{"compound": "TaTi2Zr3N6 (010) surface", "space_group": "C2/m", "system": "d_slab = 14.0 Å", "method": "r2SCAN+SOC", "remark": "doubtful: it includes the strain energy of another functional's geometry", "specific surface energy [J m-2]": 2.60}
{"compound": "Pd2Ca6Ge (10-10) surface", "space_group": "P-62m", "system": "d_slab = 6.7 Å", "method": "BEEF-vdW", "electronic density of states near the Fermi level (within about 0.2 eV) [states/eV per atom]": 0.999}
{"compound": "Hf2SeSTe2", "space_group": "C2/m", "method": "PET-MAD-S 1.6 (machine-learned potential)", "remark": "doubtful: it includes the strain energy of another functional's geometry", "formation energy from the elements [eV/atom]": -1.34}
{"compound": "HfCu8In3", "space_group": "Cm", "system": "Ag substituting for In (next to 12 Cu, 3 Hf and 1 In), 1 in 9", "method": "r2SCAN", "cell length a [angstrom]": 8.579, "unit-cell parameter b [angstrom]": 4.950, "c-axis lattice parameter [angstrom]": 8.624, "⟨d⟩ from the doped site to its 16 NNs [angstrom]": 2.905, "relative change in volume per atom [%]": -0.747}
{"compound": "Ga2Zn3Ag3", "space_group": "C2/m", "method": "PBEsol", "formation energy from the elements [eV/atom]": -0.02}
{"compound": "Cu2BaGeS4", "space_group": "P3121", "system": "neutral hydrogen interstitial (H_i), 24-atom supercell, elemental reference states", "method": "BEEF-vdW", "remark": "doubtful: it includes the strain energy of another functional's geometry", "energy of formation [eV]": 1.14}
{"compound": "In2Sc2S (11-20) surface", "space_group": "R-3m", "system": "d_slab = 8.7 Å", "method": "LDA", "remark": "doubtful: it includes the strain energy of another functional's geometry", "specific surface energy [J m-2]": 1.03}
{"compound": "AuSc3O", "space_group": "I4/mcm", "method": "PBEsol", "electronic density of states near the Fermi level (within about 0.4 eV) [states/eV per atom]": 0.487}